DFT results

Crystal & Symmetry & Method & Lowest optical phonon at the zone centre (negative if imaginary) [cm⁻¹] \\
\hline
YTaIr2Sb2 & Pmn21 & PET-OMAD-S+D3(BJ) (machine-learned potential) & 73.79 \\
Mg2CdZn2Se5 & I-4m2 & PET-OMat-S (machine-learned potential) & 41.49 \\